Simulation summary

ordered Mg0.5Zn0.5Te [I-42d] was studied in DFT (r2SCAN), where its mass per unit volume equals 4.60 g/cm3, its formation energy ΔE_cp relative to the most competing phases equals 14 meV per atom and its atomisation energy per atom equals 2.73 eV atom⁻¹.
Al2Hg2NiPd2 [Cmmm] was studied in DFT (r2SCAN), where its mass per unit volume equals 10.86 g/cm3, its formation energy ΔE_cp relative to the most competing phases equals 29 meV per atom, its atomisation energy per atom equals 3.52 eV atom⁻¹ and its DOS at the Fermi level equals 0.32 per eV per atom.
Cs2S5Sc4 [P-1] (no spin) was studied in r2SCAN+rVV10, where its mass per unit volume equals 2.89 g/cm3, its atomisation energy per atom equals 4.94 eV atom⁻¹ and its DOS at the Fermi level equals 0.423 per eV per atom.
Within DFT (r2SCAN), Co15Ru15In2Al28 [P4/mmm] is found to have a mass per unit volume of 7.43 g/cm3, a formation energy ΔE_cp relative to the most competing phases of 25 meV per atom, an atomisation energy per atom of 5.10 eV atom⁻¹ and a DOS at the Fermi level of 0.29 per eV per atom.
Within r2SCAN+rVV10, Bi4LiS7 [P1] is found to have a mass per unit volume of 5.97 g/cm3, a formation energy ΔE_cp relative to the most competing phases of 63 meV per atom and an atomisation energy per atom of 3.29 eV atom⁻¹.
Within DFT-PBEsol, CaGe3Rh [Pm-3n] is found to have a mass per unit volume of 6.68 g/cm3 and a DOS at the Fermi level of 0.31 per eV per atom.
PtTe5 [P2/m] was studied in r2SCAN+rVV10, where its mass per unit volume equals 7.91 g/cm3, its formation energy ΔE_cp relative to the most competing phases equals 39 meV per atom, its atomisation energy per atom equals 3.28 eV atom⁻¹ and its DOS at the Fermi level equals 0.27 per eV per atom.
GePt3 [I4/mcm] was studied in DFT (r2SCAN), where its mass per unit volume equals 17.27 g/cm3, its formation energy ΔE_cp relative to the most competing phases equals 262 meV per atom, its atomisation energy per atom equals 5.29 eV atom⁻¹ and its DOS at the Fermi level equals 0.51 per eV per atom.
Within DFT (r2SCAN), Hf3O12Te2 [Ia-3d] is found to have a mass per unit volume of 8.31 g/cm3, a formation energy ΔE_cp relative to the most competing phases of 149 meV per atom and an atomisation energy per atom of 5.72 eV atom⁻¹.
U2Zr6P9 [P-31m] was studied in DFT (r2SCAN), where its mass per unit volume equals 6.19 g/cm3, its formation energy ΔE_cp relative to the most competing phases equals 51 meV per atom, its atomisation energy per atom equals 5.84 eV atom⁻¹ and its DOS at the Fermi level equals 0.57 per eV per atom.
Within r2SCAN+rVV10, NaCdAlS3 [Cc] is found to have a mass per unit volume of 3.04 g/cm3, a formation energy ΔE_cp relative to the most competing phases of 27 meV per atom and an atomisation energy per atom of 3.75 eV atom⁻¹.
AsIn3P2 [Cc] was studied in r2SCAN+rVV10, where its mass per unit volume equals 5.06 g/cm3, its formation energy ΔE_cp relative to the most competing phases equals 2 meV per atom and its atomisation energy per atom equals 3.37 eV atom⁻¹.
Within r2SCAN+rVV10, Li2Mo3Te4 [P-1] is found to have a mass per unit volume of 6.72 g/cm3, a formation energy ΔE_cp relative to the most competing phases of 24 meV per atom and an atomisation energy per atom of 4.03 eV atom⁻¹.
ordered Cs0.5Rb0.5Se [P-62m] was studied in r2SCAN+rVV10, where its mass per unit volume equals 3.79 g/cm3, its formation energy ΔE_cp relative to the most competing phases equals 22 meV per atom and its atomisation energy per atom equals 2.87 eV atom⁻¹.
Al2C3Sc2 [R-3m] was studied in DFT (r2SCAN), where its mass per unit volume equals 3.55 g/cm3, its formation energy ΔE_cp relative to the most competing phases equals -45 meV per atom and its atomisation energy per atom equals 6.04 eV atom⁻¹.
Within DFT (r2SCAN), GdSe2Tl [R-3m] is found to have a mass per unit volume of 7.26 g/cm3, a formation energy ΔE_cp relative to the most competing phases of -49 meV per atom and an atomisation energy per atom of 4.37 eV atom⁻¹. In the lab, GdSe2Tl (monoclinic) shows a density of 7.13 g/cm³ (X-ray).
Within DFT (r2SCAN), AsNi3 [Cmcm] is found to have a mass per unit volume of 8.80 g/cm3, a formation energy ΔE_cp relative to the most competing phases of 40 meV per atom, an atomisation energy per atom of 4.36 eV atom⁻¹ and a DOS at the Fermi level of 0.70 per eV per atom.
scandium oxyhydroxide (ScO(OH)) [I4/m] was studied in r2SCAN+rVV10, where its mass per unit volume equals 2.72 g/cm3, its formation energy ΔE_cp relative to the most competing phases equals 66 meV per atom and its atomisation energy per atom equals 5.86 eV atom⁻¹. In the lab, ScO(OH) (orthorhombic, Cmcm) shows a density of 3020 kg/m³.
Within DFT (r2SCAN), Mg6ZnIn5 [P2/m] is found to have a mass per unit volume of 4.98 g/cm3, a formation energy ΔE_cp relative to the most competing phases of 27 meV per atom, an atomisation energy per atom of 2.09 eV atom⁻¹ and a DOS at the Fermi level of 0.35 per eV per atom.
mercury sulfide (HgS) [I4_132] was studied in r2SCAN+rVV10, where its mass per unit volume equals 7.02 g/cm3, its formation energy ΔE_cp relative to the most competing phases equals 148 meV per atom and its atomisation energy per atom equals 2.00 eV atom⁻¹. When HgS (alpha, P3121) is measured, the density is 8.1 g/cm³ (298 K). When HgS (phase not stated) is measured, the cohesive energy is 398.3 kJ/mol (enthalpy of atomisation at 298 K).
O17Si8 [Pmm2] was studied in DFT (r2SCAN), where its mass per unit volume equals 1.47 g/cm3, its formation energy ΔE_cp relative to the most competing phases equals 47 meV per atom and its atomisation energy per atom equals 6.28 eV atom⁻¹.
AlB6Co12LiNi8Y [F-43m] was studied in DFT (r2SCAN), where its mass per unit volume equals 7.79 g/cm3, its formation energy ΔE_cp relative to the most competing phases equals 37 meV per atom, its atomisation energy per atom equals 5.09 eV atom⁻¹ and its DOS at the Fermi level equals 0.67 per eV per atom.
Within DFT (r2SCAN), AlGaMgO4 [P4_122] is found to have a mass per unit volume of 4.56 g/cm3, a formation energy ΔE_cp relative to the most competing phases of -17 meV per atom and an atomisation energy per atom of 5.62 eV atom⁻¹.
Within DFT (r2SCAN), Nb5GaAs2 [I4/mcm] is found to have a mass per unit volume of 8.58 g/cm3, a formation energy ΔE_cp relative to the most competing phases of -3 meV per atom, an atomisation energy per atom of 5.69 eV atom⁻¹ and a DOS at the Fermi level of 0.45 per eV per atom.